Simulation summary

Calculations on the ledge along [01-1] characteristic of vicinal planes tilted towards (111) from the (211) face of Mo [Im-3m] (unreconstructed monolayer-high step modeled by a (433) vicinal slab with 6.3 Å terraces, at the Mo site having 13 neighbors within a radius of 3.25 Å) with PBEsol yield a displacement u⊥ from the bulk lattice site (normal to the vicinal plane, positive outwards) of 0.09 angstrom, a mean bond strain with respect to the bulk crystal of -0.8 % and an εd − EF (occupied states only) of -2.62 eV. With r2SCAN, we obtain for a vacancy–Si defect pair (V_O–Si_Hf) in HfZrO4 [Pc] (ordered alloy, lowest-energy configuration for each charge state) (remark: its two charges lie on unlike sites or axes; not checked against measurements) a (+2/0) charge transition level above the VBM of 3.40 eV, a pressure dependence of the (+2/0) level above EV, d(ET − EV)/dP of 26 meV/GPa and a d(EC − ET)/dp, +2/0 level of -13 meV/GPa. With LDA, we obtain for polar orthorhombic (Pca21) Hf0.5Zr0.5O2 with Y on 6.25% of the cation sites and compensating vacancies on 1.56% of the O sites ((001) film at -3% biaxial strain, one quasi-random Hf15Zr15Y2O63 cell, lowest unconstrained path found for polarization reversal in 32 formula units) (remark: not checked against measurements; the path passes a structure below both polar states) a barrier height for polarization switching of 26.4 meV per formula unit. With RPBE on rev-vdW-DF2 geometries, we obtain for single Zr atom on freestanding monolayer 1H-TaS2 with a V_Ta defect (remark: not checked against measurements; leaving the opening costs more) an energy barrier for passing through the monolayer from its lowest-energy site of 3.44 eV. Calculations on the aqueous equilibrium [Y(H2O)8]³⁺ + Cl⁻ ⇌ [YCl(H2O)7]²⁺ + H2O with PBE0-D3(BJ)/SMD//B3LYP-D4 with no outer waters (remark: the same calculation in ωB97M-V/SMD missed its lab check; the method's mean absolute error on like measurements is 8.8 log units) yield a log K for binding at 25 °C of 6.2. With r2SCAN with semicore states, we obtain for an O atom (bonded to 1 In, 1 Ga and 1 Zn at 1.79 to 2.13 Å) in amorphous In-Ga-Zn oxide (In:Ga:Zn = 1:1:2) (defect-free, quenched sample 2) (remark: such values missed their lab check; a learned potential made the glass) a ¹⁷O quadrupole coupling C_Q (eQV_zz/h) of 5.65 MHz. Calculations on N_O in a-InGaZnO4 (cooling rate 270 K/ps) (site: O, original first shell: 3 Zn at 1.89/1.95/2.10 Å + 1 In at 2.17 Å) with HISS (remark: a learned potential made the glass; not checked against measurements, and a related check on crystals missed; a single hole may be bound too weakly; one site in one model) yield a (+1/0) charge transition level below the CBM of 1.21 eV, a (0/-1) charge transition level below the CBM of 1.54 eV, a (+1/0) charge transition level above the VBM of 2.13 eV and a (0/-1) charge transition level above the VBM of 1.80 eV. With r2SCAN on r2SCAN+rVV10 geometries, we obtain for a surface Zr atom (bonded to 6 O, and to O of the adsorbate; 1.2 Å below the adsorbate-free surface's top heavy atom) beside reacted H2O (split into OH (on Zr) and H (on O)) on pristine (-111) facet of m-ZrO2 (adsorbate coverage of 0.75 per nm²) (remark: other products may be lower) a Bader effective charge of zirconium in the ground state of 2.66 e and a final-state partial charge on Zr from Bader analysis, including the charge of the core hole of 2.71 e. Calculations on CH3C(N)NCH2 on Cu(111) with optB88-vdW//rev-vdW-DF2 (remark: the same calculation in rev-vdW-DF2 missed its lab check) yield a reaction energy to form it from the gases CH4, NH3 and H2 of 4.42 eV. With r2SCAN-D4/SMD//B3LYP-D4, we obtain for the cleavage of the Si-N bond in Si(OH)3-NH2 (Si3N4 cluster model) by aqueous HF in the presence of H3PO4 (1 M pre-complexed etchant, +3 explicit H2O, associative route) (remark: this method missed its lab check; the change with temperature is unreliable; ωB97M-V's Si-N barriers are far below those from measured etch rates) a log10 k (Eyring, per bond, k in s⁻¹, 80 °C, 1 M preassociated etchant) of 9.1 and a log10 k (Eyring, per bond, k in s⁻¹, 160 °C, 1 M preassociated etchant) of 10.0. With r2SCAN+rVV10, we obtain for an O atom (bonded to H and O) of intact adsorbed H2O2 on bare Ir(111) surface (adsorbate coverage of 0.98 per nm²) (remark: at best metastable, as a reacted form is lower) a d_O-H of 0.99 angstrom, a length of the O–O bond of 1.46 angstrom and a height above the topmost non-hydrogen atom of the adsorbate-free surface of 3.0 angstrom. Calculations on the aqueous oxidation of the Si-C bond of Si(OH)3-CH2SiH3 (a cluster model of SiC or SiCO) by H2O2 (extra explicit H2O: 3, etchant: 1 mol/L, reaction type: multistep oxidation) with ωB97M-V/C-PCM//B3LYP-D4 (remark: this method missed its lab check; the change with temperature is unreliable) yield a lg(k/s⁻¹) per bond from Eyring theory at 80 °C and c(etchant) = 1 mol/L of -13.3. With RPA@PBEsol//r2SCAN+rVV10, we obtain for HF/a-SiO2 (2.1 OSiMe3 nm⁻², 2.1 OH nm⁻²) (undissociated, 0.69 molecules/nm²) (remark: not checked against measurements; distant slab atoms move, so it may depend on the cell's size; one small patch, and a learned potential made the glass; the surface is metastable, as it has a lower form) an E_ads (negative for stable adsorption) of -0.43 eV. Calculations on the gas-phase silylation reaction Nb(CH3)3Cl2 + SiH4 → Nb(SiH3)(CH3)2Cl2 + CH4 with transition-state theory with Eckart tunneling on PBE0-D3(BJ)//ωB97X-D3(BJ) (remark: not checked against measurements) yield a log10(k∞/cm³ molecule⁻¹ s⁻¹) at 100 °C of -26.9, a log10(k∞/cm³ molecule⁻¹ s⁻¹) at 200 °C of -24.1, a log10(k∞/cm³ molecule⁻¹ s⁻¹) at 300 °C of -22.2 and a log10(k∞/cm³ molecule⁻¹ s⁻¹) at 400 °C of -20.9. With r2SCAN+rVV10, we obtain for a 6-layer MoSe2 nanosheet in an AbA-BcB-CaC-AbA-BcB-CaC arrangement (site order: bottom to top, uppercase = anion) (remark: not checked against measurements) a VBM at Γ relative to the vacuum level above of -5.301 eV, a wavefunction weight on layer 1 from the bottom at the valence band edge Ev of 0.00 %, a wavefunction weight on layer 2 from the bottom at the valence band edge Ev of 1 %, a wavefunction weight on layer 3 from the bottom at the valence band edge Ev of 7 %, a wavefunction weight on layer 4 from the bottom at the valence band edge Ev of 28 % and a wavefunction weight on layer 5 from the bottom at the valence band edge Ev of 46 %. Calculations on a vacancy of O at the 180° domain wall on (010) in polar orthorhombic (Pca21) Hf0.5Zr0.5O2 (with the tetragonal pattern kept and the polar layers in register, cations ordered in planes that alternate along c, at +1% biaxial strain across the polar axis, charge +2, defect at (0.25, 0.75, 0.25) of the non-polar parent's cell, 3-fold O site, one defect per 53 Å² of wall) with r2SCAN on r2SCAN+rVV10 geometries (remark: not checked against measurements; the periodic cell distorts the wall's potential step; the wall slides freely from some places; the wall is held partway through a step, so it depends on the defects' spacing; uncorrected for its images' field, which can attract the wall) yield an Eb to the domain wall (positive if attractive) of 0.468 eV. With PBE0-D3(BJ), we obtain for gaseous SeCl(OEt) a coordination bond length Se-Cl, central atom to ligand of 2.170 angstrom, a coordination bond length Se-O, central atom to ligand of 1.761 angstrom, an intrinsic atomic orbital (IAO) charge of the central Se atom of 0.53 e and a Q_Bader of the central Se of 0.82 e. Calculations on tetragonal (P42/nmc) Hf0.5Zr0.5O2 with Gd on 6.25% of the cation sites, Ga on 6.25% of the cation sites and compensating vacancies on 3.12% of the O sites (stress-free, one quasi-random Hf14Zr14Gd2Ga2O62 cell) with r2SCAN+rVV10 yield an effective coordination number around Gd of 7.9, an average bond length of Gd of 2.352 angstrom, an effective coordination number around Hf of 6.7, an average bond length of Hf of 2.135 angstrom, an effective coordination number around Zr of 6.6 and an average bond length of Zr of 2.145 angstrom. With PBEsol ΔSCF on r2SCAN+rVV10 geometries, we obtain for a C atom (in C6H6N; bonded to N and 2 C) of the adsorbed product of the step OH* + aniline → NHPh* + H2O on hydroxylated MgO(111) (13.1 bridging OH/nm²) (adsorbate coverage of 1.09 per nm²) (remark: the product may have lower forms) a C 1s BE (vs. E_vac of the adsorbate-free surface, one-point calibration to experiment) of 288.42 eV. Calculations on methoxo(methyl)bis(methylcyclopentadienyl)hafnium adsorbed on pristine W(110) (surface cell area 1.13 nm²) with r2SCAN+rVV10 (remark: crowded by its periodic images; the adsorbed molecule has a nearly broken bond) yield a closest Hf···W contact, Hf of the molecule to W of the surface of 2.89 angstrom, a closest O···W contact, O of the molecule to W of the surface of 2.11 angstrom, a closest C···W contact, C of the molecule to W of the surface of 2.30 angstrom, a maximum adsorption-induced Hf–C bond stretching in the molecule of 54 % and a net molecular charge in the adsorbed state (Bader partitioning) of -0.93 e. With PBEsol on r2SCAN+rVV10 geometries, we obtain for the 180° domain wall parallel to (10-10) in Al0.500Sc0.250Ga0.250N (wurtzite, P6_3mc) (IDB* (zigzag) domain wall, one random supercell of 216 sites, no configurational averaging) (remark: not checked against measurements) a domain wall formation energy per unit area of 194 mJ/m² and a mean energy barrier for one-step propagation of a planar domain wall of 354 mJ/m². With ωB97M-V/SMD//B3LYP-D4 with 12 explicit outer waters, we obtain for the ligand-exchange equilibrium [WO3(OH)]⁻ + C4H6O6 ⇌ [WO2(C4H4O6)(OH)]⁻ + H2O in water (ligand, in any protonation state: L-tartrate) (remark: not checked against measurements, and ωB97M-V/SMD's mean absolute error on binding constants is 1.8 log units) a logarithm of the equilibrium constant (log_10 K) at 25 °C of 8.0 and a standard reaction Gibbs energy at 25 °C of -45.9 kJ/mol. With r2SCAN+rVV10, we obtain for H2O adsorbed on a full inhibitor layer of acetylacetone (enol) (bound by Hacac → C5H7O2* + ½ H2; 2.5 per nm²) on pristine Ru(0001) (surface cell area 1.57 nm²) (remark: this method missed its lab check on layers' densities and losses) a molecular ΔE_ads (negative for binding) of -0.65 eV. Calculations on adsorbed CH2NH on Al/Ir-terminated IrAl(110) with rev-vdW-DF2 (remark: this method missed its lab check on binding energies) yield a Gibbs free energy change on adsorption (harmonic) at 200 °C and 10 Pa of -0.28 eV, a Gibbs free energy change on adsorption (harmonic) at 300 °C and 10 Pa of 0.00 eV and a Gibbs free energy change on adsorption (harmonic) at 400 °C and 10 Pa of 0.27 eV. Calculations on gaseous SnH2I2 (name: dihydridodiiodotin) with ωB97M-V//ωB97X-D3(BJ) yield an I 5p character of the vertically ionized orbital of 99 % and a root-mean-square (RMS) radius of the orbital from which the electron is removed in vertical ionization of 2.6 angstrom. Calculations on the B–vacancy complex in Pt [Fm-3m] (B coordinated by 5 Pt, vacancy formation energy included, relative to α-rhombohedral boron) with r2SCAN+rVV10 on rescaled r2SCAN geometries (remark: not checked against measurements; run without spin, though r2SCAN would give the crystal moments) yield a solution energy without ZPE correction of 0.22 eV. With r2SCAN with semicore states, we obtain for a Zn atom (bonded to 4 O at 1.90 to 2.10 Å) in amorphous In-Zn-O with In:Zn = 1:3 (quenched, defect-free, sample ID 2) (remark: such values missed their lab check; a learned potential made the glass) a ⁶⁷Zn C_Q of -27.9 MHz. With r2SCAN on r2SCAN+rVV10 geometries, we obtain for an F atom (in F5Mo; bonded to Mo) of the adsorbed product of the step MoF6 → MoF5* + F* on clean TiN(100) surface (adsorbate coverage of 0.86 per nm²) (remark: the program warned about the relaxation's electronic state; may be in another magnetic state; the product may have lower forms; may include a change of magnetic state) a final-state partial charge on F from Bader analysis, including the charge of the core hole of 0.02 e and a number of electrons gained by the adsorbate on core-hole formation from Bader analysis, which overestimates the charge transfer of 0.79. Calculations on the fragmentation of CrH into chromium and hydrogen atoms in the vapor phase with ωB97M-V//ωB97X-D3(BJ) (remark: not checked against measurements) yield a dissociation energy at 0 K of 2.26 eV. Calculations on CO(ads) → C(ads) + O(ads) over Si-terminated TaSi2 (10-12) with r2SCAN+rVV10//rev-vdW-DF2 (remark: the same calculation in rev-vdW-DF2 missed its lab check) yield a barrier height from the adsorbed reactant to the transition state of 1.12 eV and a transition-state level on the energy profile, with the gas-phase reactant as zero of -0.38 eV. With r2SCAN-D4//ωB97X-D3(BJ), we obtain for the gas-phase ion-pair formation e⁻ + IrClBr → IrBr⁺ + Cl⁻ + e⁻ (remark: not checked against measurements) a thermodynamic threshold (T = 0 K) of 9.38 eV. With r2SCAN+rVV10, we obtain for a C atom (bonded to 3 H and Si; one of 2 alike) of intact adsorbed SiMe2(NMe2)2 on bare Co(0001) (coverage 1.19 per nm²) a minimum bond distance r_min(C–H) of 1.09 angstrom, a maximum C–H bond length of 1.10 angstrom, a d_C-Si of 1.85 angstrom and a height above the topmost non-hydrogen atom of the adsorbate-free surface of 3.3 angstrom.